Calculated properties

Task: estimate the PET-OMAD-S (machine-learned potential) result for Rh4TiScGe4 (Cmmm).
Answer: shear modulus (Hill average) 39.57 GPa, Young's modulus (Hill average) 109.4 GPa, highest zone-centre vibration of the computed cell 334.4 cm⁻¹, energy of mixing from ScRh2Ge2 and TiRh2Ge2 in the I4/mmm structure -0.742 meV/atom, Poisson's ratio (Hill average) 0.383 and longitudinal speed of sound in a polycrystal 5.011 km/s

Task: estimate the DFT (PBEsol) result for AuLaNaSb (F-43m).
Answer: shear modulus (Hill average) 20.84 GPa, Young's modulus (Hill average) 55.37 GPa, elastic constant C11 85.75 GPa, elastic constant C12 37.73 GPa and elastic constant C44 18.96 GPa

Task: estimate the DFT (r2SCAN) result for Sn7Si3 (R3m).
Answer: shear modulus (Hill average) 31.63 GPa, Young's modulus (Hill average) 78.99 GPa, elastic constant C11 97.64 GPa, elastic constant C12 32.40 GPa, elastic constant C13 25.40 GPa and elastic constant C33 109.9 GPa

Q: What does DFT (PBEsol) give for InCdPS (R3m)?
A: The shear modulus (Hill average) is 25.00 GPa, the Young's modulus (Hill average) is 66.31 GPa, the elastic constant C11 is 104.0 GPa, the elastic constant C12 is 46.25 GPa and the elastic constant C13 is 40.48 GPa.

Q: What does DFT (PBEsol) give for PtHfSi (Pnma)?
A: The shear modulus (Hill average) is 111.5 GPa, the Young's modulus (Hill average) is 284.0 GPa, the Poisson's ratio (Hill average) is 0.274, the longitudinal speed of sound in a polycrystal is 5.038 km/s, the transverse speed of sound in a polycrystal is 2.810 km/s and the elastic Debye temperature is 371.6 K.

Q: What does MACE-MPA-0 (machine-learned potential) give for ZnAl2Fe9 (P-3m1)?
A: The shear modulus (Hill average) is 47.50 GPa, the Young's modulus (Hill average) is 129.6 GPa, the highest zone-centre vibration of the computed cell is 318.4 cm⁻¹, the energy of mixing from Fe3Zn and Fe3Al in the Pm-3m structure is 6.702 meV/atom, the Poisson's ratio (Hill average) is 0.364 and the longitudinal speed of sound in a polycrystal is 5.565 km/s.

Q: What does MACE-MPA-0 (machine-learned potential) give for Ir6Hf2C (Fm-3m)?
A: The shear modulus (Hill average) is 125.0 GPa, the Young's modulus (Hill average) is 323.9 GPa, the elastic constant C11 is 408.5 GPa, the elastic constant C12 is 191.9 GPa, the elastic constant C44 is 137.5 GPa and the Poisson's ratio (Hill average) is 0.296.

Q: What does DFT (r2SCAN) give for AlInBeTeSe3 (P1)?
A: The shear modulus (Hill average) is 24.96 GPa, the Young's modulus (Hill average) is 62.89 GPa, the highest zone-centre vibration of the computed cell is 462.3 cm⁻¹, the energy of mixing from BeInAlSe4 and BeInAlTe4 in the I-4 structure is 12.66 meV/atom, the Poisson's ratio (Hill average) is 0.260 and the longitudinal speed of sound in a polycrystal is 4.044 km/s.